DFT results

PbBi<sub>2</sub>O<sub>6</sub> (P-31m) | r²SCAN | density 8.277 g/cm³ | mean distance to the nearest neighbour 2.173 Å | lattice constant a 5.623 Å | lattice constant c 5.283 Å | mean distance from Bi to its 6 nearest neighbours 2.125 Å
YSc<sub>3</sub>Al<sub>4</sub> (Im-3m) | r²SCAN | density 3.393 g/cm³ | mean distance to the nearest neighbour 2.976 Å | lattice constant a 6.873 Å | mean distance from Y to its 8 nearest neighbours 2.976 Å | mean distance from Sc to its 8 nearest neighbours 2.976 Å
Mn<sub>4</sub>Co<sub>8</sub>SnPb<sub>3</sub> (Pm-3m) | GGA-PBEsol | density 11.12 g/cm³ | mean distance to the nearest neighbour 2.571 Å | lattice constant a 5.980 Å | mean distance from Sn to its 8 nearest neighbours 2.552 Å | mean distance from Pb to its 8 nearest neighbours 2.602 Å
Co9B2CSn3 (P-3m1) | r²SCAN | density 9.123 g/cm³ | mean distance to the nearest neighbour 2.053 Å | lattice constant a 5.404 Å | lattice constant c 6.623 Å | mean distance from B to its 6 nearest neighbours 1.929 Å | mean distance from C to its 6 nearest neighbours 1.874 Å
Ac3La (Pm-3m) | r²SCAN | density 7.790 g/cm³ | mean distance to the nearest neighbour 3.954 Å | mean distance from Ac to its 12 nearest neighbours 3.954 Å | mean distance from La to its 12 nearest neighbours 3.954 Å
La<sub>10</sub>N<sub>2</sub>O<sub>4</sub>Se<sub>7</sub>S (Cm) | r²SCAN | density 6.045 g/cm³ | mean distance to the nearest neighbour 2.613 Å | lattice constant a 16.22 Å | lattice constant b 4.151 Å | lattice constant c 17.20 Å | β of the conventional cell 101.4 °
Rb<sub>2</sub>SSe<sub>2</sub> (Cmc2<sub>1</sub>) | r²SCAN | density 3.531 g/cm³ | mean distance to the nearest neighbour 2.685 Å | lattice constant a 7.746 Å | lattice constant b 11.16 Å | lattice constant c 7.852 Å | mean distance from S to its 2 nearest neighbours 2.247 Å
BaSrSb2O7 (Amm2) | r²SCAN | density 6.028 g/cm³ | mean distance to the nearest neighbour 2.068 Å | lattice constant a 5.771 Å | lattice constant b 4.010 Å | lattice constant c 27.63 Å | mean distance from Sr to its 6 nearest neighbours 2.608 Å
ordered Cs<sub>1.5</sub>Rb<sub>0.5</sub>CdPb (Pm) | HSE | density 4.870 g/cm³ | mean distance to the nearest neighbour 3.464 Å | lattice constant a 7.413 Å | lattice constant b 7.080 Å | lattice constant c 7.634 Å | β of the conventional cell 107.0 °
ordered Mg<sub>0.125</sub>Hg<sub>0.125</sub>Zn<sub>0.75</sub>Se<sub>0.125</sub>S<sub>0.125</sub>Te<sub>0.75</sub> (Cm) | HSE | density 5.495 g/cm³ | mean distance to the nearest neighbour 2.577 Å | lattice constant a 28.18 Å | lattice constant b 4.313 Å | lattice constant c 7.458 Å | β of the conventional cell 95.04 °
ordered Cs<sub>0.5</sub>K<sub>0.5</sub>MgSb<sub>0.25</sub>As<sub>0.75</sub> (I4mm) | HSE | density 3.506 g/cm³ | mean distance to the nearest neighbour 3.024 Å | lattice constant a 6.606 Å | lattice constant c 17.10 Å | mean distance from Sb to its 4 nearest neighbours 2.887 Å | mean distance from As to its 4 nearest neighbours 2.741 Å
LuSc<sub>5</sub>Se<sub>4</sub>S<sub>4</sub> (P-1) | r²SCAN | density 4.593 g/cm³ | mean distance to the nearest neighbour 2.640 Å | lattice constant a 6.525 Å | lattice constant b 7.504 Å | lattice constant c 7.581 Å | mean distance from Sc to its 6 nearest neighbours 2.659 Å
Ti<sub>2</sub>Ta<sub>2</sub>Pt<sub>4</sub>Al<sub>5</sub>Cu<sub>3</sub> (Fmm2) | r²SCAN | density 10.99 g/cm³ | mean distance to the nearest neighbour 2.625 Å | lattice constant a 7.652 Å | lattice constant b 8.138 Å | lattice constant c 15.17 Å | mean distance from Al to its 12 nearest neighbours 2.760 Å
MgSc3Ru2Ir2Zn4 (Cm) | r²SCAN | density 8.951 g/cm³ | mean distance to the nearest neighbour 2.666 Å | lattice constant a 6.544 Å | lattice constant b 8.679 Å | lattice constant c 6.782 Å | β of the conventional cell 104.0 °
TaRhCu3Ni (R3m) | r²SCAN | density 11.90 g/cm³ | mean distance to the nearest neighbour 2.486 Å | lattice constant a 4.720 Å | lattice constant c 11.56 Å | mean distance from Ni to its 6 nearest neighbours 2.361 Å | mean distance from Cu to its 6 nearest neighbours 2.360 Å
ordered Na<sub>0.75</sub>Li<sub>0.25</sub>BeSb (I4mm) | HSE | density 3.974 g/cm³ | mean distance to the nearest neighbour 2.708 Å | lattice constant a 5.850 Å | lattice constant c 14.63 Å | mean distance from Na to its 9 nearest neighbours 3.228 Å | mean distance from Li to its 9 nearest neighbours 2.947 Å
KAg<sub>3</sub>F<sub>6</sub> (Cmmm) | r²SCAN | density 4.830 g/cm³ | mean distance to the nearest neighbour 2.173 Å | lattice constant a 7.870 Å | lattice constant b 11.60 Å | mean distance from F to its 2 nearest neighbours 2.198 Å
MnFeSnF<sub>6</sub> (C2) | GGA-PBEsol | density 4.344 g/cm³ | mean distance to the nearest neighbour 2.107 Å | mean distance from Mn to its 6 nearest neighbours 2.109 Å | mean distance from Fe to its 6 nearest neighbours 2.063 Å
ScMnS<sub>2</sub> (P4/mmm) | r²SCAN | density 3.876 g/cm³ | mean distance to the nearest neighbour 2.597 Å | mean distance from Sc to its 6 nearest neighbours 2.599 Å | mean distance from Mn to its 6 nearest neighbours 2.599 Å
HfZr5GaSb2 (Amm2) | r²SCAN | density 7.997 g/cm³ | mean distance to the nearest neighbour 2.862 Å | lattice constant a 3.927 Å | lattice constant b 13.19 Å | lattice constant c 7.602 Å | mean distance from Hf to its 11 nearest neighbours 3.111 Å
TiGa<sub>3</sub>O<sub>6</sub> (R3) | r²SCAN | density 5.854 g/cm³ | mean distance to the nearest neighbour 1.940 Å | lattice constant a 5.047 Å | lattice constant c 13.62 Å | mean distance from Ga to its 6 nearest neighbours 2.014 Å | mean distance from Ti to its 6 nearest neighbours 2.054 Å
Fe<sub>2</sub>Pd<sub>2</sub>NiPt<sub>5</sub> (P1) | r²SCAN | density 15.76 g/cm³ | mean distance to the nearest neighbour 2.630 Å | lattice constant a 4.719 Å | lattice constant b 5.473 Å | lattice constant c 6.066 Å | mean distance from Ni to its 12 nearest neighbours 2.687 Å
Mn2FeNiGe2 (Amm2) | GGA-PBEsol | density 8.667 g/cm³ | mean distance to the nearest neighbour 2.371 Å | mean distance from Fe to its 11 nearest neighbours 2.528 Å | mean distance from Ni to its 11 nearest neighbours 2.543 Å
Bi<sub>3</sub>Sb<sub>3</sub>Se<sub>4</sub>S<sub>2</sub>Te<sub>3</sub> (P1) | HSE06+D3 | density 6.611 g/cm³ | mean distance to the nearest neighbour 2.777 Å | lattice constant a 7.136 Å | lattice constant b 7.150 Å | lattice constant c 10.23 Å | mean distance from Bi to its 6 nearest neighbours 3.017 Å